Relaxed structures from a DFT study of interstitial O in amorphous InGaZnO4 of low density (5.24 g/cm³)

They can include metastable forms and reference structures, such as a clean host or a free molecule. Learned potentials proposed many of the starting structures, and made any amorphous part.

A periodic cell (Ga24In24O97Zn24, charge -1, net moment 1 μB), relaxed in HSE06:
169
Lattice="13.4297 0 0 0 13.4297 0 0 0 13.4297" pbc="T T T"
In 11.584 0.283 0.059
In 7.533 5.166 0.112
O 4.199 2.189 0.161
Zn 4.132 6.083 0.191
O 8.867 9.829 0.344
O 7.042 1.818 0.517
O 12.583 2.446 0.75
O 11.369 8.023 0.759
O 10.053 1.54 1.031
Ga 9.737 11.254 1.144
O 2.115 0.115 1.309
O 8.551 6.458 1.301
O 1.873 3.073 1.438
In 9.482 8.214 1.496
Ga 4.97 10.744 1.525
O 5.199 12.682 1.565
In 13.277 8.129 1.708
O 12.636 13.2 1.74
O 3.715 5.282 1.838
O 7.6 4.058 1.914
In 0.64 1.34 2.059
O 8.664 12.345 2.125
Ga 6.662 2.558 2.224
Ga 3.542 3.47 2.2
O 3.311 10.612 2.18
In 11.263 2.823 2.338
O 10.806 10.557 2.446
O 1.714 7.702 2.529
Zn 3.111 12.535 2.539
Zn 9.374 0.573 2.618
O 6.35 10.529 2.733
Zn 8.94 5.173 2.757
Zn 12.505 11.571 2.84
O 10.85 4.727 2.884
In 6.772 12.644 2.923
O 5.026 2.726 2.969
O 0.136 9.867 2.951
O 7.583 1.255 3.148
Zn 2.17 9.468 3.221
In 2.422 5.994 3.367
O 12.159 7.34 3.359
O 8.819 8.438 3.425
O 0.471 4.988 3.635
O 12.874 2.308 3.652
O 1.819 1.579 3.872
O 10.373 1.553 3.875
Ga 12.148 5.586 3.897
O 2.926 3.975 3.983
Zn 9.759 10.109 3.973
Ga 1.137 3.303 4.256
Ga 6.667 9.731 4.322
O 3.083 12.548 4.428
O 8.205 5.505 4.521
O 12.301 12.641 4.546
O 6.295 7.971 4.609
Ga 11.938 0.996 4.692
Ga 8.045 7.308 4.692
In 12.764 8.749 4.731
O 6.652 12.945 4.916
Zn 7.871 1.066 5.067
Zn 4.456 3.275 5.052
O 3.387 6.568 5.1
O 2.963 9.342 5.146
O 8.17 10.577 5.096
Ga 2.588 0.657 5.258
O 11.092 9.802 5.402
Zn 4.54 8.129 5.493
Zn 3.674 11.148 5.542
O 6.579 2.514 5.7
O 11.879 5.549 5.718
O 5.52 10.445 5.652
O 0.392 10.221 5.84
O 4.08 1.548 5.856
In 7.782 4.127 6.02
O 0.557 7.558 6.013
O 1.007 3.647 6.055
O 8.837 7.913 6.217
Ga 6.861 11.651 6.215
In 12.24 11.498 6.278
O 11.929 1.415 6.485
Ga 1.645 9.039 6.453
O 8.654 0.56 6.696
O 1.466 0.704 6.703
Ga 5.62 1.211 6.741
In 0.308 5.541 6.654
O 9.541 3.567 6.845
Ga 3.433 5.862 6.769
In 9.483 9.84 6.844
O 4.53 4.406 6.851
Zn 10.084 1.771 7.1
Zn 10.963 4.73 7.229
O 7.299 5.571 7.343
O 10.442 11.625 7.343
O 5.878 12.877 7.338
In 0.203 2.311 7.371
O 4.516 7.347 7.449
O 3.125 11.729 7.407
O 7.798 10.918 7.763
O 1.985 5.785 7.875
In 8.818 6.885 7.982
O 12.707 4.18 8.133
O 13.086 11.976 8.1
Ga 5.904 6.397 8.151
O 2.116 8.947 8.198
Ga 4.705 11.819 8.282
In 8.956 12.708 8.328
In 1.525 12.768 8.27
O 5.578 1.958 8.435
Zn 4.628 3.633 8.636
Zn 12.037 13.423 8.627
O 9.696 8.759 8.665
O 5.263 10.139 8.708
O 10.449 5.947 8.771
O 10.388 0.835 8.908
Zn 1.333 7.343 8.955
O 7.128 7.585 8.994
O 0.154 1.179 9.078
In 3.834 8.808 9.395
In 7.154 9.618 9.38
O 13.009 6.915 9.473
O 5.306 5.513 9.635
In 11.182 7.821 9.674
O 7.497 13.381 9.711
Ga 5.868 0.77 9.785
O 4.601 12.805 9.831
In 12.41 4.981 10.041
O 3.612 3.566 10.284
O 1.774 12.711 10.349
Zn 3.388 5.49 10.429
O 2.681 7.292 10.396
O 9.534 11.868 10.433
Zn 10.526 1.746 10.555
O 10.841 3.682 10.813
Zn 0.653 0.869 10.898
Zn 6.477 6.601 10.868
O 5.52 8.349 10.905
Ga 3.34 12.083 11.043
O 3.485 10.239 11.103
O 8.19 10.159 11.056
O 11.406 9.039 11.341
Ga 8.344 13.025 11.308
O 5.888 1.611 11.398
O 11.136 6.295 11.51
Ga 9.739 5.009 11.555
O 8.151 5.92 11.558
O 12.144 1.08 11.661
O 0 4.259 11.696
Zn 10.214 10.495 11.687
O 9.174 1.152 11.822
In 4.823 3.303 11.924
Ga 4.477 9.112 12.239
O 1.629 1.772 12.263
Zn 12.206 2.963 12.34
Zn 1.961 7.27 12.293
O 2.733 5.31 12.378
Ga 11.936 7.691 12.499
O 3.844 12.988 12.543
O 7.233 12.457 12.615
O 5.642 5.09 12.694
Zn 7.317 10.507 12.793
In 1.552 3.752 12.929
O 9.161 3.9 12.97
O 0.259 7.622 13.069
O 10.575 11.935 13.099
In 5.724 0.361 13.166
O 3.582 7.885 13.2
Ga 2.85 0.921 13.304
Ga 8.729 2.142 13.292
O 5.549 10.057 13.384
